Simulation summary

AlSiS3 (No. 162) | HSE06+D3 | crystal density: 2.534 g cm⁻³ | mean nearest-neighbour (NN) spacing: 2.194 Å | unit cell dimension a: 5.903 Å | c lattice constant: 6.568 Å | average distance from Al to its 6 nearest neighbors: 2.453 Å
BaRuPF (P4/nmm), (101) surface, 11.2 Å film | r2SCAN | density of states within about 0.2 eV of the Fermi energy: 0.291 states/eV per atom
Mn2Fe3Al4, thin (10-10)-oriented layer, ca. 14 Å thick, in the ordered crystal's own setting, outermost Al sites occupied by In | optB88-vdW | net magnetization: 0.97 μB/atom
HfZr4N5 (I4/mmm), Nb substituting for Zr (site 2 of 2), 25% Nb | mBEEF (remark: doubtful: the average over energy may be far from the value at the Fermi level itself, and can even change the other way) | density of states within about 0.4 eV of the Fermi energy: 0.320 states/eV per atom
ordered Na0.5Li0.5H3Si2O6 (No. 9) | PBEsol | mean high-frequency relative permittivity: 2.444 | static refractive index n(0) averaged over directions: 1.563
Hf6MnAs2 (No. 157), neutral Mn antisite on the Hf site (14-fold site), calculated in a cell of 27 atoms | HSE06 | density of states within about 0.4 eV of the Fermi energy: 0.422 states/eV per atom | spin polarisation of the electronic states near the Fermi level: 4.53 % | net spin magnetisation per cell: 12.19 μ_B | maximum local spin moment: 3.828 μ_B
(001) ZrSi2O6 surface (No. 15), t_film = 7.6 Å | HSE06 | theoretical band gap E_g: 5.28 eV
LuSbI6 (No. 5) | r2SCAN+D4 | hole eff. mass (directional harmonic avg.): 1.055 m₀
HfAuAl (No. 194) | LDA | density of states within about 0.2 eV of the Fermi energy: 0.753 states/eV per atom
Bi2Sb4Se3Te6 (No. 1), As substitutional on Se (next to 1 Bi and 5 Sb), site fraction 1/6 | optB88-vdW (remark: doubtful: it includes the strain energy of another functional's geometry) | substitution energy E_sub: 1.16 eV
alpha-germanium nitride, Nb substitutional on Ge (site 2 of 2), site fraction 1/12 | r2SCAN+D3(BJ) | substitution energy E_sub: -0.04 eV
Sc3NiZn2 (No. 123) | HSE06 | density of states within about 0.2 eV of the Fermi energy: 0.533 states/eV per atom
ordered Mg0.6Zn0.1Hg0.3S0.2Te0.8 (No. 8) | PET-MAD-S 1.6+D3(BJ) (machine-learned potential) | heat of formation: -0.77 eV/atom
(10-10) Pt2Si3 surface (No. 194), t_film = 6.8 Å | LDA | density of states within about 0.2 eV of the Fermi energy: 0.582 states/eV per atom
ordered LiTiPtAl0.5Ga0.5 (No. 99) | HSE06 | theoretical band gap E_g: 0.00 eV
(001) TiMnO4 surface (No. 13), t_film = 7.3 Å | LDA (remark: not the ground state; doubtful: it includes the strain energy of another functional's geometry) | specific surface energy: 1.74 J/m2
(110) Ti3Te4 surface (No. 12), t_film = 7.1 Å | r2SCAN | mean nearest-neighbour (NN) spacing: 2.657 Å | separation of the film's two opposite outermost atomic planes: 6.736 Å | smallest interatomic separation: 2.592 Å
LaZn2GaGe (Imm2), (100) surface, 8.5 Å film | r2SCAN+SOC (remark: doubtful) | density of states within about 0.2 eV of the Fermi energy: 0.442 states/eV per atom
(10-10) CaAu2In surface (No. 194), t_film = 12.2 Å | r2SCAN+SOC | theoretical band gap E_g: 0.00 eV
(100) Tl2ZnF4 surface (No. 139), t_film = 10.3 Å | PBEsol | electron affinity (EA): 2.97 eV
SrAg2GeS4 (No. 23) | HSE06 | unit cell dimension a: 6.802 Å | b: 6.983 Å | c lattice constant: 7.704 Å
Ruddlesden-Popper Ba2ZrO4 (No. 139), Sr substitutional on Ba, site fraction 1/10 | BEEF-vdW (remark: doubtful: it includes the strain energy of another functional's geometry) | substitution energy E_sub: 0.09 eV
Ga4TeSeS2, sheet | r2SCAN (remark: doubtful) | VBM depth below vacuum: 5.81 eV
Ba4Zn2As2BiSb (No. 6) | r2SCAN | heat of formation: -1.06 eV/atom
A15 V3Ge (No. 223) | optPBE-vdW | density of states within about 0.4 eV of the Fermi energy: 1.307 states/eV per atom
(100) SrPdAl3 surface (No. 107), t_film = 10.8 Å | PBEsol | specific surface energy: 1.14 J/m2
(001) Co6Cu surface (No. 12), t_film = 14.7 Å | MEAM (force field) | specific surface energy: 2.12 J/m2
La3CuAl3Si2 (No. 157), Sb substitutional on Si, site fraction 1/6 | r2SCAN+SOC | density of states within about 0.4 eV of the Fermi energy: 0.412 states/eV per atom
ordered CdSe0.25Te0.75 (No. 38) | r2SCAN0 | volume: 33.1 A^3/atom
SrPtO3 (No. 63) | r2SCAN | unit cell dimension a: 3.205 Å | b: 10.28 Å | c lattice constant: 7.560 Å
CaNbB4 (P6/mmm), (11-20) surface, 6.2 Å film | r2SCAN | specific surface energy: 2.60 J/m2
Zr5Si3 (No. 69) | r2SCAN | density of states within about 0.4 eV of the Fermi energy: 0.888 states/eV per atom